Simulation summary

Sn2S2TeSe (P3m1), 2/2 superlattice | DFT (LDA) (remark: doubtful: it includes the strain energy of another functional's geometry) | formation enthalpy -0.3 eV/atom